Calculated properties

formula; space group; case; method; result
cubic ordered AlSb₀.₇₅P₀.₂₅; P4̄3m; -; PBEsol; "G_H 31.82 GPa; Young's modulus (Voigt–Reuss–Hill average) 81.14 GPa; second-order elastic constant C11 89.67 GPa; second-order elastic constant C12 45.32 GPa; second-order elastic constant C44 40.54 GPa"
orthorhombic Ti₂TaNi₂PdGe₃; Amm2; +0.75% biaxial strain in the (001) plane; PBEsol; "longest Ta bond length in the first coordination shell 3.274 Å; strain perpendicular to the (001) plane -0.657 %"